* AlB2 [P6/mmm], +1.5% biaxial strain in the (10-10) plane: PBEsol near-Fermi-level density of states (DOS, window half-width ≈ 0.2 eV) 0.128 states/eV per atom, E(ε) − E(0) 5.356 meV atom⁻¹, avg. in-plane stress (+ = tension) 6.530 GPa
* InPt5As [P4/mmm, No. 123], on the lattice of Pt5InSi: PBE (remark: without LO-TO splitting) highest phonon wavenumber at q = 0 (without LO–TO splitting) 244 cm⁻¹
* AgIn2F3 [P-3m1, No. 164], on the lattice of Li2AgF3: PBEsol near-Fermi-level density of states (DOS, window half-width ≈ 0.2 eV) 0.111 states/eV per atom
* iron palladium [C2/m, No. 12]: PET-OMat-S (machine-learned potential) minimum optical phonon frequency ω_min at the Γ point (imaginary modes negative) 102.4 cm⁻¹